Simulation summary

We ran PBE on Ta replacing Hf (14-fold site) in Hf<sub>5</sub>Sb<sub>4</sub> (hafnium antimonide) (P6<sub>3</sub>/mcm, #193) (1 out of 20) and found that its lattice constant a is 8.769 Å, its lattice constant c is 5.890 Å, its mean distance from the doped site to its 14 nearest neighbours is 3.214 Å and its change in volume per atom is -0.427 %.
We ran PBEsol on intermetallic Mg<sub>5</sub>Pb (P-62m, #189) and found that its density of states within about 0.4 eV of the Fermi level is 0.426 states/eV per atom.
We ran HSE06+D3(BJ)-ATM on a neutral Sn vacancy in SnO<sub>2</sub> (tin oxide) (Pbca, #61) (48-atom supercell) (remark: doubtful) and found that its theoretical widest gap near the Fermi level is 0.757 eV. In the lab, SnO2 (phase not stated) shows a band gap of 3.5 eV (approximate value, undoped n-type).
We ran SevenNet-l3i5 (machine-learned potential) on a neutral O vacancy (next to 1 Si and 2 Sn) in SnSiO4 (Cmmm) (under +2% of biaxial strain in the (001) plane ({001} on the underlying tetragonal axes), 24-atom cell, from the pure elements) and found that its formation energy is 3.30 eV.
When In<sub>2</sub>GaAlSb<sub>4</sub> (indium gallium aluminum antimonide) (Cm, #8) is calculated with PET-OMAD-S+D3(BJ) (machine-learned potential) (remark: without LO-TO splitting), the highest zone-center phonon frequency is 317 cm-1.
When AgBF<sub>4</sub> (Cmcm, #63) is calculated with r2SCAN, the highest zone-centre vibration of the computed cell is 1069 cm⁻¹.
We ran r2SCAN on α-PbO2-type GeO<sub>2</sub> (Pbcn, #60) and found that its theoretical band gap is 2.72 eV. When GeO2 (amorphous) is measured, the optical gap is 5.6 eV (absorption edge, fused glass).
When a neutral As-on-P antisite in Al3PAsSb (P3m1) (24-atom cell, from the pure elements) is calculated with MACE-MPA-0 (machine-learned potential), the formation energy is 0.09 eV.
We ran SevenNet-l3i5+D3(BJ) (machine-learned potential) on Zr<sub>2</sub>GeSiO<sub>8</sub> (I-4, #82) and found that its formation energy is -2.84 eV/atom.
We ran PBEsol on the (0 0 1) facet of MnP (manganese phosphide) (Pnma, #62) (8.7 Å thick) and found that its density of states within about 0.2 eV of the Fermi level is 0.742 states/eV per atom, its spin polarisation near the Fermi level is -17.01 % and its largest spin moment on one atom is 2.041 μB.
We ran r2SCAN on a two-dimensional structure of Sn<sub>3</sub>TeSe<sub>5</sub> (remark: doubtful) and found that its mean electron effective mass is 0.31 m_e.
We ran PBEsol on Hg substituting for In in Al2ScInN4 (R3m) (1 in 4) and found that its substitution energy is 3.38 eV.
We ran PBE+D3(BJ) on C replacing N (site 1 of 2) in beta-Si<sub>3</sub>N<sub>4</sub> (P6<sub>3</sub>/m, #176) (1 out of 16) and found that its largest spin moment on one atom is 0.358 μB.
We ran rigid-ion Morse (force field) on Si3GeO8 (P3m1) (remark: doubtful: the cell and its end members may not have kept one structure) and found that its energy of mixing from SiO2 and GeO2 in the P63/mmc structure is 11.72 meV/atom.
When the (11-20) facet of Si<sub>2</sub>GeSn (R3m, #160) (d<sub>slab</sub> = 8.2 Å, hydrogen termination) is calculated with HSE06, the ionization energy is 4.95 eV.
When a neutral Au-on-K antisite defect in KAuF<sub>4</sub> (potassium gold fluoride) (I4/mcm, #140) (24-atom supercell) is calculated with HSE06@PBE, the theoretical widest gap near the Fermi level is 2.896 eV and the theoretical gap between filled and empty levels is 2.896 eV.